Computed values

2H-AuAlO2, temperature: 300
functional: Boltzmann equation in r²SCAN
mean lattice thermal conductivity at 300 K by the Boltzmann equation in r2SCAN: 38.08 W/(m K)
lattice thermal conductivity in r2SCAN at 300 K in the worst direction: 34.97 W/(m K)
ratio of the lattice thermal conductivity in r2SCAN at 300 K in the best direction to that in the worst: 1.1
mean width of the phonons, as a share of their frequency, in r2SCAN at 300 K: 0.8 %
share of the lattice thermal conductivity that is tunnelling between modes at 300 K by the Boltzmann equation in r2SCAN: 0.50 %

Ca5Sm2Rh (space group C2/m), wavelength: 633, thickness: 10
functional: PBEsol, from the optical spectrum
plasma energy of the free electrons: 2.17 eV

NiB4O7 (space group Cmcm), double counting: following, kelvin: 600
functional: r²SCAN+DMFT at 600 K
magnetic ions' share of the states at the poorer edge of the gap by DMFT, taken as 0 if there is no gap or a wide band sets it: 69 %

Y2InTe4 (space group R-3m)
functional: optB86b-vdW
magnetic moment: 0.00 μB/atom

NbGe2 (space group Cmcm)
functional: r2SCAN meta-GGA
magnetic moment: 0.00 μB/atom

PbSn3Se4 (space group P2_1/m)
functional: perturbation theory (r²SCAN)
electronic permittivity, as AMSET was given it: 15.0

BaVO3 (space group P63/mmc)
functional: r2SCAN meta-GGA
bulk modulus: 137 GPa

NbW3 (space group Immm)
functional: G0W0 from r²SCAN
lifetime of electrons at 2 eV by G0W0: 18.6 fs
inelastic mean free path of electrons at 2 eV by G0W0: 13.9 nm
inelastic mean free path of electrons at 5 eV by G0W0: 1.8 nm
lifetime of holes at 2 eV by G0W0: 11.9 fs
inelastic mean free path of holes at 2 eV by G0W0: 5.4 nm